DFT results

Ni$_6$AuAg$_3$Sn$_2$ (P3m1) by LAK (remark: doubtful) => density of states within about 0.4 eV of the Fermi level 0.752 states/eV per atom
Ti$_3$MnPd$_4$ (P4/mmm), Vac$_\text{Ti}$ (q = 0) center (14-fold site), periodic cell with 32 atoms by r2SCAN => density of states within about 0.4 eV of the Fermi level 0.702 states/eV per atom, spin polarisation near the Fermi level -14.70 %, net spin moment of the cell 5.097 μB, largest spin moment on one atom 2.581 μB
ScAu (Pm$\bar{3}$m) by HSE06 => density of states within about 0.4 eV of the Fermi level 0.504 states/eV per atom
ZrPtGa (P6$_3$/mmc) by HISS => density of states within about 0.4 eV of the Fermi level 0.474 states/eV per atom
WCr (Pm$\bar{3}$m), substitutional vanadium on the W site, 6.25% V-doped by PBEsol => density of states within about 0.4 eV of the Fermi level 0.561 states/eV per atom
CaAg2In5 (Immm), Zn substituting for Ag, 1 in 6 by r2SCAN => density of states within about 0.4 eV of the Fermi level 0.294 states/eV per atom
spinel Mg$_2$VO$_4$, As$_\text{O}$ center, sublattice concentration 1/16 by r2SCAN => density of states within about 0.4 eV of the Fermi level 0.228 states/eV per atom, spin polarisation near the Fermi level 97.12 %, net spin moment of the cell 3 μB, largest spin moment on one atom 1.214 μB
Co$_2$VSiGe (Cmcm) by r2SCAN => density of states within about 0.4 eV of the Fermi level 0.833 states/eV per atom, spin polarisation near the Fermi level 5.71 %, largest spin moment on one atom 2.093 μB, energy of mixing from Co2VSi2 and Co2VGe2 in the I4/mmm structure -1.219 meV/atom
Sr$_2$Pt$_3$Sn (R$\bar{3}$m) by r2SCAN => density of states within about 0.4 eV of the Fermi level 0.429 states/eV per atom
YbAu$_4$ (C2/m) by HSE06 => density of states within about 0.4 eV of the Fermi level 0.389 states/eV per atom
CoNi7Si2Ge2 (Pm), Al substituting for Ni (next to 1 Co, 1 Ge, 7 Ni and 4 Si), 1 in 14 by optB88-vdW => density of states within about 0.4 eV of the Fermi level 0.462 states/eV per atom
In$_5$NAs$_3$Sb (R3m), Te$_\text{Sb}$ center, sublattice concentration 1/4 by r2SCAN => density of states within about 0.4 eV of the Fermi level 0.071 states/eV per atom
6R-TaS$_2$ (R3m) by rVV10 (remark: doubtful: a reported test of magnetic order or of stability may not show what is said of it) => density of states within about 0.4 eV of the Fermi level 0.542 states/eV per atom
Y4PoTe3 (Pm-3m) by r²SCAN+SOC => density of states within about 0.4 eV of the Fermi level 0.563 states/eV per atom
In3N2P (P3m1) by HSE06 => density of states within about 0.4 eV of the Fermi level 0.051 states/eV per atom
TiAlV2C4 (P-1) by LDA => density of states within about 0.4 eV of the Fermi level 0.339 states/eV per atom
Pt$_3$Ni$_3$Ge$_4$ (Amm2), Vac$_\text{Ni}$ (q = 0) center (9-fold site), periodic cell with 30 atoms by AM05 => density of states within about 0.4 eV of the Fermi level 0.416 states/eV per atom
K2AuBr4 (P4/mmm), neutral Br-on-Au antisite, 28-atom cell by LDA => density of states within about 0.4 eV of the Fermi level 0.332 states/eV per atom
TiSn2S6 (P-31m), Sb substituting for Sn, 25% Sb by rev-vdW-DF2 => density of states within about 0.4 eV of the Fermi level 0.270 states/eV per atom
LaAl (Cmcm), Cd$_\text{Al}$ center (4-fold site), 12.5% Cd-doped by r2SCAN => density of states within about 0.4 eV of the Fermi level 0.613 states/eV per atom
Ta$_4$W$_2$Mo$_3$ (P$\bar{3}$m1) by AM05 => density of states within about 0.4 eV of the Fermi level 0.637 states/eV per atom
LaMnGe (P4/nmm), Mn$_\text{La}$ (q = 0) center, periodic cell with 24 atoms by PBEsol => density of states within about 0.4 eV of the Fermi level 0.949 states/eV per atom, spin polarisation near the Fermi level -36.71 %, net spin moment of the cell 18.21 μB, largest spin moment on one atom 3.370 μB
Sc$_4$Mo$_4$B$_5$C (P1) by r²SCAN+D3(BJ) => density of states within about 0.4 eV of the Fermi level 0.444 states/eV per atom
Co$_2$Al$_2$Si (P$\bar{3}$m1), In$_\text{Al}$ center, sublattice concentration 1/12 by mBEEF => density of states within about 0.4 eV of the Fermi level 0.577 states/eV per atom